r²SCAN predicts that an O atom (bonded to 2 In, 1 Ga and 1 Zn at 1.86 to 2.42 Å) in amorphous InGaZnO4 quenched at 3 K/ps (defect-free quenched configuration #3) (remark: such values missed their lab check; a learned potential made the glass) has a quadrupole coupling C_Q of ¹⁷O of 5.19 MHz and a field-gradient asymmetry η of 0.50.

LAK on r2SCAN geometries predicts that an O atom (bonded to 3 In and 1 Ga; 2.87 Å from the defect) at an O vacancy holding two H (charge +2; as one H on metal and a hydroxyl; the missing O was bonded to 2 In, 1 Ga and 1 Zn; nearest metals Zn at 1.9 Å, In at 2.2 Å, Ga at 2.4 Å, In at 2.6 Å and Zn at 3.2 Å) in amorphous In-Ga-Zn oxide (In:Ga:Zn = 2:1:2) (remark: such values missed their lab check; a learned potential made the glass) has a quadrupole coupling C_Q of ¹⁷O of -1.34 MHz.